Calculations on Au substituting for Ge in rutile GeO2 in P4_2/mnm (charge 0, spin 1/2, about C2h symmetry, nucleus: O with 2 Ge at 1.86 Å and 1 Au at 1.98 Å, 1.98 Å from the atom with the most spin, mean of 2 alike) with r2SCAN on HSE06 geometries yield an electric quadrupole interaction constant eQV_zz/h of O-17 of 9.58 MHz and a site spin magnetisation (Voronoi-cell integration) of 0.045 electrons.